First-principles data

## PdAg2F5 (space group P-1), neutral Pd vacancy, 32-atom cell, from the pure elements
mBEEF results
remark: doubtful: it includes the strain energy of another functional's geometry
defect formation energy: 2.80 eV

## La2Ir4Sn3Sb (space group P-4m2), neutral Sn vacancy (4-fold site), 30-atom cell, from the pure elements
PBEsol results
defect formation energy: 2.36 eV

## Al₃As₂B₃P₄ (space group P3m1), neutral As-site vacancy (V_As) (4-fold site), 48-atom cell, from the pure elements
PET-OMat-S+D3(BJ) (machine-learned potential) results
defect formation energy: 1.09 eV

## C₅Ta₃Zr₂ (space group I4/mmm), neutral C-site vacancy (V_C) (next to 6 Ta), 50-atom cell, from the pure elements
r2SCAN results
defect formation energy: 0.59 eV

## Mo₃ReS₅Se₃ (space group Cm), neutral S-site vacancy (V_S) (site 5 of 5), 24-atom cell, from the pure elements
MS-PBEl results
remark: doubtful: it includes the strain energy of another functional's geometry
defect formation energy: 2.75 eV

## Cu₃PSe₄ (space group P-43m), neutral Se antisite on the P site (Se_P), 32-atom cell, from the pure elements
PET-OMat-S (machine-learned potential) results
defect formation energy: 0.60 eV

## S₂Sc₃Si (space group Immm), neutral S self-interstitial (Sᵢ), 30-atom cell, from the pure elements
r2SCAN results
defect formation energy: 1.67 eV

## NNi₂Si₂Sr (space group I4/mmm), neutral N-site vacancy (V_N), 30-atom cell, from the pure elements
r2SCAN results
defect formation energy: 2.61 eV

## Cd₃S₅SeZn₃ (space group P1), neutral Se self-interstitial (Seᵢ), 24-atom cell, from the pure elements
r2SCAN results
defect formation energy: 1.65 eV

## C₅Hf₆N₂Ti (space group Cm), neutral Hf-site vacancy (V_Hf) (site 4 of 6), 42-atom cell, from the pure elements
PBEsol results
defect formation energy: 9.20 eV

## FePd₁₂Ti₃ (space group P-6m2), neutral Fe antisite on the Ti site (Fe_Ti) (site 2 of 2), 48-atom cell, from the pure elements
optPBE-vdW results
remark: doubtful: it includes the strain energy of another functional's geometry
defect formation energy: 2.33 eV

## AuMgSc₂ (space group P4/mmm), neutral Mg antisite on the Au site (Mg_Au), 32-atom cell, from the pure elements
TM results
remark: doubtful: it includes the strain energy of another functional's geometry
defect formation energy: 1.49 eV